| compound | space group | theory | avg. NN distance at the Li site (5 neighbors) [Å] |
|---|---|---|---|
| LiTe2S | Cm, monoclinic | r²SCAN | 2.765 |